At the r²SCAN+rVV10 level, (Dy, Ta) co-doped rutile TiO$_2$ with 1 Dy and 1 Ta on Ti sites in 16 formula units (minimum-energy configuration among those examined, no residual stress, sp. gr. Cm) (remark: not checked against measurements; the rutile cell can't hold a distortion that may lower it) shows an ECoN(Dy) of 6, a maximum Dy displacement from the ideal position of 0.22 angstrom, an average distance from Ta to its bonded neighbors of 1.979 angstrom, a minimum bond length around Ta of 1.934 angstrom, an ECoN(Ta) of 6 and a maximum Ta displacement from the ideal position of 0.05 angstrom.

At the RPBE ΔSCF on r²SCAN+rVV10 geometries level, a surface Ta atom (bonded to 10 Ta, and to 2 C and W of the adsorbate; level with the adsorbate-free surface's top heavy atom; one of 2 alike) beside the adsorbed product of the step W(CO)5* → W(CO)4* + CO* (earlier: W(CO)6 dissociates at its bond to CO) on pristine Ta(110) (coverage = 0.81/nm2) (remark: its lab check passed, but had no case like this; the product may have lower forms) shows a Ta 4f7/2 core-level binding energy (CLBE, Fermi-level reference, aligned to one measured peak) of 22.00 eV and a ΔBE(Ta 4f7/2) vs. the substrate peak of 0.43 eV.

At the rev-vdW-DF2 level, the loss of one H atom from adsorbed CH$_3$NC(CH$_3$)NCH$_2$ to the Co/Si-terminated CoSi$_2$(110) surface, leaving CH$_3$NC(CH$_3$)NCH* and H* shows a length of the breaking C-H bond in the transition state of 1.69 angstrom, a TS imaginary mode frequency with a frozen slab (absolute value) of 881 cm-1, a Bader charge on the adsorbate in the transition state (net) of -1.37 e and a ZPE difference between transition state and initial state of -0.18 eV.

According to GGA-PBEsol, a random distribution of Si on the Al sublattice of CuAl$_2$ [I4/mcm, no. 140] (c = 6.2/100 per lattice site, or 9% relative to Al sites only) has a typical nearest-neighbour Si–Si separation of 3.72 angstrom, a typical d$_{NN}$(Si→Cu) of 2.49 angstrom, a typical d$_{NN}$(Si→Al) of 2.58 angstrom, a typical nearest-neighbour Cu–Cu separation of 2.41 angstrom, a typical d$_{NN}$(Cu→Al) of 2.53 angstrom and a typical nearest-neighbour Al–Al separation of 2.70 angstrom.

According to r²SCAN+rVV10//rev-vdW-DF2, Hf(CH3O)(MeCp)2(NH2) adsorbed on Hf/N-terminated HfN(100) (remark: the same calculation in rev-vdW-DF2 missed its lab check) has a formation energy E$_f$ with respect to solid hafnium and gaseous CH$_4$, H$_2$O, NH$_3$ and H$_2$ of 8.09 eV.

According to r²SCAN+rVV10, the etch step (*Ge)Ge(OH)3 + H2O(g) + NH3(g) → *GeH + Ge(OH)4(g) + NH3(g) (H2O breaking the last Ge-Ge back bond, with NH3 as the proton's relay; once the site has reacted with 2 H2O) on H-Ge(100) surface (2×1, 1 H on each dimer atom) (1.28 nm² surface cell) (remark: may include the relief of strain in an etched pit) has a newly formed Ge–H bond distance in the product state of 1.54 angstrom.

According to HSE06 (relaxed in HSE06), a substitutional fluorine impurity (F_O) in amorphous InGaZnO$_4$ (O site, original bond lengths Ga–O 1.85 Å, Zn–O 2.05 Å, In–O 2.16 and 2.55 Å) (remark: a learned potential made the glass; not checked against measurements; one site in one model) has a Fermi level, counted upwards from the conduction band minimum, at which the ion takes two electrons and parts into a neutral O vacancy and a distant ion (charge +1) of 0.57 eV.

At the PBEsol on HSE06 geometries level, Ni at the La position ($\mathrm{Ni_{La}}$) in A-La$_2$O$_3$ (charge 0, spin 3/2, about C3v symmetry, nucleus: La with 7 O at 2.36 to 2.77 Å, 3.93 Å from the atom with the most spin, mean of 6 alike) shows a site spin magnetisation (Voronoi-cell integration) of 0.008 electrons.

According to HSE06 hybrid DFT, Ir at the Ga position ($\mathrm{Ir_{Ga}}$) in wurtzite GaN [P6$_3$mc, no. 186] (charge -1, spin 3/2, about C3v symmetry, nucleus: N with 3 Ga at 1.90 to 1.91 Å and 1 Ir at 2.14 Å, 2.14 Å from the atom with the most spin, mean of 3 alike) has a ¹⁴N isotropic hyperfine coupling constant of 7.61 MHz, a ¹⁴N anisotropic hyperfine constant b (A∥ = a + 2b) of 1.32 MHz, a ¹⁴N quadrupole coupling constant e²qQ/h of 0.13 MHz, a η$_{EFG}$ of 0.21, a site spin magnetisation (Voronoi-cell integration) of 0.166 electrons and a s-orbital spin population in the atom's PAW sphere of 0.009 electrons.

At the G0W0@ωB97X-D3(BJ)//ωB97X-D3(BJ) level, gaseous Ru(CO)3(PH3) (name: tricarbonyl(phosphine)ruthenium) (remark: not checked against measurements) shows a binding energy of occupied level 7 counted down from the HOMO, degenerate levels counted once of 14.7 eV, a binding energy of occupied level 8 counted down from the HOMO, degenerate levels counted once of 14.8 eV, a binding energy of occupied level 9 counted down from the HOMO, degenerate levels counted once of 15.2 eV, a binding energy of occupied level 10 counted down from the HOMO, degenerate levels counted once of 15.6 eV, a binding energy of occupied level 11 counted down from the HOMO, degenerate levels counted once of 15.9 eV and a binding energy of occupied level 12 counted down from the HOMO, degenerate levels counted once of 18.4 eV.

According to r2SCAN meta-GGA, a Zn atom (with a share of the trapped electrons; neighbours O at 1.92, 1.99 and 2.13 Å; nearest metal Zn at 2.39 Å; 1.83 Å from the defect) at an O vacancy with one H 3.9 Å away (charge -1; as H on metal; the missing O was bonded to 1 In and 3 Zn; the metals nearest to the vacant site are Zn at 1.5 Å, Zn at 1.7 Å, Zn at 1.8 Å, Zn at 2.6 Å and Zn at 2.9 Å) in a-In-Zn-O (cation ratio In:Zn = 1:3) (remark: a learned potential made the glass; metals trap two of the electrons, and in HSE06 such forms are almost never as stable as charge +1) has a n$_s$(defect) − n$_s$(no defect) within the same atom's sphere of 0.05.

According to r2SCAN meta-GGA, Sn [I4$_1$/amd, no. 141] (β-Sn structure, uniaxial tension along [100], other stress components relaxed) has a volume change at 1% tensile strain of 0.3 %, a volume change at 2.5% tensile strain of 0.9 %, a volume change at 3.8% tensile strain of 1.4 %, a volume change at 4.4% tensile strain of 1.6 % and a volume change at 4.7% tensile strain of 1.6 %.

According to r2SCAN meta-GGA, F at the Se position ($\mathrm{F_{Se}}$) in ordered Mg$_{0.25}$Zn$_{0.75}$Se [P-43m, no. 215] (atomically ordered alloy) has a d$_{min}$(F–Mg), q = +1 of 1.88 angstrom and a F off-site displacement, q = +1 of 0.73 angstrom.

At the HSE06 ΔSCF on r²SCAN geometries level, a hydroxyl's O at interstitial H (charge -1; with two electrons trapped on metals) in a-Ga-Zn-O (cation ratio Ga:Zn = 1:1) (remark: a learned potential made the glass; some sites may ionize in a larger cell; most sites include a lasting rearrangement of the glass) shows a 1-sigma scatter of the oxygen 1s core-electron binding energy shift (ΔCEBE) across 33 sites of 0.45 eV.

At the RPBE on r²SCAN geometries level, Ag-site Ti at the energy barrier top for 1/6[11-2] shear on (111) in Ag [Fm-3m, no. 225] (remark: not checked against measurements) shows a segregation energy at the site closest to the fault plane (negative = bound) of 0.036 eV and a segregation energy at the lowest-energy site near the fault (negative = bound) of 0.001 eV.

At the HSE06 ΔSCF on r²SCAN+rVV10 geometries level, a C atom (bonded to 2 C and N, and to C of the surface) of intact adsorbed aniline on adsorbate-free 4H-SiC(11-20) surface (coverage = 0.93/nm2) (remark: not checked against measurements) shows a C 1s CLS (ref. C bonded to N and 2 C in gaseous aniline) of 0.73 eV.

At the r2SCAN meta-GGA level, a single H atom inserted into amorphous Ti$_{47}$N$_{33}$O$_{20}$ (one cell, ground-state site, nearby Ti at 2.00, 2.00, 2.02 and 2.40 Å) (remark: a learned potential made the glass) shows a vibration frequency of the softest of the three hydrogen modes in a static host of 755 cm-1, an intermediate of the three vibrational eigenfrequencies of the H atom in a static host of 958 cm-1 and a highest of the three normal-mode frequencies of hydrogen in a rigid host of 1205 cm-1.

According to G0W0@ωB97X-D3(BJ)//ωB97X-D3(BJ), gaseous RhOBr (name: bromooxorhodium) (remark: not checked against measurements) has a binding energy of occupied level 13 counted down from the HOMO, degenerate levels counted once of 14.0 eV, a binding energy of occupied level 14 counted down from the HOMO, degenerate levels counted once of 14.9 eV, a binding energy of occupied level 15 counted down from the HOMO, degenerate levels counted once of 15.4 eV, a binding energy of occupied level 16 counted down from the HOMO, degenerate levels counted once of 15.8 eV, a binding energy of occupied level 17 counted down from the HOMO, degenerate levels counted once of 23.6 eV and a binding energy of occupied level 18 counted down from the HOMO, degenerate levels counted once of 28.6 eV.

At the HSE06 on r²SCAN geometries level, an In atom (with a share of the trapped electrons; neighbours O at 2.08, 2.19, 2.31 and 2.38 Å; nearest metal Ga at 2.71 Å; 3.11 Å from the defect) at an O vacancy holding one H (charge -1; as H on metal; the missing O was bonded to 1 In and 2 Ga; nearest metals Ga at 1.9 Å, In at 2.0 Å, Ga at 2.5 Å, Zn at 2.7 Å and In at 3.1 Å) in amorphous In-Ga-Zn oxide (In:Ga:Zn = 1:2:1) (remark: such values missed their lab check, which had only other elements; a learned potential made the glass; metals trap two of the electrons, and in HSE06 such forms are almost never as stable as charge +1; includes a lasting rearrangement of the glass) shows a quadrupole coupling constant C_Q of ¹¹⁵In of -338 MHz and a quadrupolar asymmetry of 0.48.

At the PBE0-D3(BJ) on r²SCAN+rVV10 geometries level, the reaction Nb-O + H2S → Nb-SH + H-O of one molecule with one Nb-O bond in glassy Nb$_2$O$_5$ (attack on Nb bonded to 7 O, cleaving one typical 1.94 Å bond to O that bridges 2 Nb at 166°) (remark: a learned potential made the glass; the attacked bond doesn't fully break) shows a calculated transition-state band gap at Γ of 3.96 eV and a calculated product-state energy gap of the cell at the Gamma point of 3.80 eV.

At the r²SCAN+rVV10 with HSE06 band edges level, Sn at the Pb position ($\mathrm{Sn_{Pb}}$) in B1 PbSe (each chemical potential set to the energy per atom of the pure element) (remark: not checked against measurements) shows a formation energy with the Fermi level at midgap of 0.50 eV and a favored charge state for the Fermi level at the gap center of 0.00 e.

According to r²SCAN ΔSCF on r²SCAN+rVV10 geometries, an S atom (in Cl2S, which has no bond to the surface; bonded to 2 Cl) of reacted SOCl2 (split into Cl2S (with no bond to the surface) and O (on Si)) on Si(100)-(2×1) with one OH and one H coadsorbed on each dimer in a non-alternating arrangement along the row (coverage = 0.85/nm2) (remark: not checked against measurements; the surface is metastable, as it has a lower form; other products may be lower; less sure, as electrons probably drifted into a level that the hole pulls down; a charge-transfer final state, so the main line may lie higher) has a S 2p3/2 BE relative to that of S coordinated to O and 2 Cl in SOCl$_2$ vapor of -5.57 eV and a final-state (screening) contribution to the S 2p3/2 binding-energy shift relative to S bonded to O and 2 Cl in gaseous SOCl$_2$ of -2.81 eV.

At the transition-state theory on r²SCAN+rVV10 level, the reaction Sr-O + NH3 → Sr-NH2 + H-O of one molecule with one Sr-O bond in glassy SrTiO$_3$ (at one 2.5 Å bond picked as typical, with the attacked Sr bonded to 8 O, and the leaving O to 1 Ti and 4 Sr at angles of 87°, 95°, 104° and 105° to the bond) (remark: not checked against measurements; a learned potential made the glass; other bonds change too; may be several orders of magnitude too high; the search is unsure in glasses with a metal; the attacked bond doesn't fully break; no tunnelling or back reaction) shows a decadic logarithm of the rate in s⁻¹, normalised per bond, with the dissolved molecules in equilibrium with 1 bar of gas at 25 °C of -23.8.

According to RPBE, O diffusion along the Σ7 (321)[-111] symmetric tilt grain boundary in fcc Au (remark: the same calculation in r2SCAN missed its lab check) has an O interstitial migration barrier along [-111] of 0.32 eV and an O interstitial migration barrier along [1-45] of 0.38 eV.

At the r2SCAN meta-GGA level, an In atom (bonded to 5 O; to 4 O without the defect; 2.99 Å from the defect) at interstitial H (charge -1; as a hydroxyl; nearest metals Ga at 2.4 Å, Ga at 2.4 Å, In at 3.0 Å, In at 3.0 Å and Zn at 3.3 Å) in amorphous In-Ga-Zn oxide (In:Ga:Zn = 3:1:1) (remark: not checked against measurements; a learned potential made the glass; metals trap two of the electrons, and in HSE06 such forms are almost never as stable as charge +1; includes a lasting rearrangement of the glass; without the cell's charged background, about 0.2 eV higher per unit of positive charge; with the core hole its sign may differ) shows an In 1s BE shift (initial state only) vs. mean In BE of the defect-free film of 0.08 eV and an In 1s BE shift (initial state only, same atom, defective minus pristine) of 0.15 eV.

According to CCSD(T)//ωB97X-D3(BJ), the gas-phase dissociative electron attachment e⁻ + SnMe2(NMe2) → SnMe2 + NMe2⁻ (remark: not checked against measurements) has an E$_{th}$ (thermochemical, 0 K) of 1.11 eV.

According to LAK on r²SCAN geometries, an O atom (bonded to 4 Zn; 2.82 Å from the defect) (the higher in coupling of 2 such) at interstitial H (charge -1; as H on metal; nearest metals Zn at 1.8 Å, In at 2.0 Å, Zn at 2.8 Å, Zn at 3.0 Å and In at 3.0 Å) in a-In-Zn-O (cation ratio In:Zn = 1:2) (remark: such values missed their lab check; a learned potential made the glass; usually not the lowest form at this charge) has a ¹⁷O NMR quadrupolar coupling parameter C_Q of 2.18 MHz.

At the PBEsol on r²SCAN geometries level, amorphous NbN with one added Zr atom (starting positions at the largest voids, after relaxation, mean over sites) (remark: the same calculation in r2SCAN missed its lab check; a learned potential made the glass; an estimate, as the glass settled further at some sites; other atoms move most in some hops; single hops understate the barrier to diffusion) shows a saddle-point solution energy of the lowest-barrier hop vs. bulk Zr of 0.71 eV.

At the harmonic transition-state theory on RPBE//rev-vdW-DF2 level, the reaction Rh(CH2CHCH2)3* → Rh(CH2CHCH2)2(CH2CHCH)* + H* on Rh(211) precovered with 7.9 O per nm² (1.78 nm² cell) (remark: may be too fast, as any rise to the separated fragments isn't counted) shows a log10 of the reactive sticking probability at 300 °C, assuming no blocking by the layer of -17.7.

At the r²SCAN+rVV10 level, the etch step *RuF + *F → RuF2(g) (the Ru is an adatom, and takes F from the terrace) on RuAl(110) with 1.0 F per nm² on its terrace (1.00 nm² cell) (remark: not checked against measurements; r2SCAN+rVV10's magnetism here may be an artefact; the product is barely a minimum) shows a reverse activation energy from the adsorbed products of 0.02 eV.

According to PBEsol ΔSCF on r²SCAN+rVV10 geometries, a Hf atom (bonded to 3 N and 5 C, and to 2 O of the surface) of intact adsorbed HfCp(NMe2)3 on bare monoclinic HfO2(001) (coverage 0.95 per nm²) (remark: its lab check passed, but had no case like this; the surface is metastable, as it has a lower form; partly dissociated, with a bond stretched by over 18%; its calibration, in a metal, may not carry over; a bond of the surface opens; less sure for a transition metal in a compound) has a Hf 4f7/2 binding energy (referenced to the vacuum level of the adsorbate-free surface, calibrated to one measured line) of 21.05 eV.

According to r²SCAN-D4//ωB97X-D3(BJ), the gas-phase dissociative electron attachment e⁻ + Zr(NMe2)3(O2CH) → Zr(NMe2)2(O2CH)⁻ + NMe2 (remark: not checked against measurements) has an E$_{th}$ (thermochemical, 0 K) of 3.42 eV.